Simulation summary

formula & space group & system & functional & remark & result \\
\hline
ordered Ta$_{1.5}$Nb$_{0.5}$O$_5$ & Amm2, no. 38 & neutral interstitial niobium (Nb$_\text{i}$), 28 atoms per supercell, pure elements as reference & WC & doubtful: it includes the strain energy of another functional's geometry & defect formation energy 2.62 eV \\
gallite (copper gallium disulfide) & - & (110) surface, 3.8 Å thick film & GGA-PBE & - & EA 3.72 eV \\